According to rev-vdW-DF2, H adatom on the Mo(321) surface with an initial NH areal density of 14.4 nm⁻² (surface cell area 1.11 nm²) (remark: the search may have missed a lower arrangement of the layer) has a minimum adsorbate–surface H–Mo distance of 1.87 Å.